First-principles data

r²SCAN on HSE06 geometries gives the complex formed by S on the C site and a vacant C site in 4H-silicon carbide (4H polytype, charge +1, spin 1/2, on the hexagonal site of C and the quasi-cubic site of C, about Cs symmetry, nucleus: C with 4 Si at 1.87 to 1.90 Å, 1.88 Å from the atom with the most spin, mean of 2 alike) (remark: in a test radical the isotropic part was over 25% off the all-electron value) an isotropic HFCC for ¹³C of 31.3 MHz and a b(¹³C) (where A∥ = a + 2b) of 7.67 MHz.

HSE06 predicts that the complex formed by N on a lattice site and S on a lattice site in diamond (carbon) (charge 0, spin 1/2, about Cs symmetry, nucleus: C with 3 C at 1.50 to 1.54 Å and 1 S at 1.68 Å, 1.68 Å from the atom with the most spin, mean of 2 alike) (remark: this charge is never the stable one) has an isotropic HFCC for ¹³C of 60.6 MHz, a b(¹³C) (where A∥ = a + 2b) of 3.36 MHz, a spin density integrated over the atom's Voronoi cell of 0.043 electrons, a s-orbital spin population in the atom's PAW sphere of 0.007 electrons and a p-orbital spin population in the atom's PAW sphere of 0.011 electrons.